First-principles data

We ran DFT (r2SCAN) on Ga3Ni5Sn2 in Cmcm, orthorhombic and found that its ε_2^inter(3 eV) is 11 and its ε_2^inter(5 eV) is 12.
We ran DFT (r2SCAN) on GeN2Sr in I-42d, tetragonal and found that its distance between the nearest germanium and nitrogen atoms is 1.88 Å and its distance between the nearest strontium and nitrogen atoms is 2.59 Å.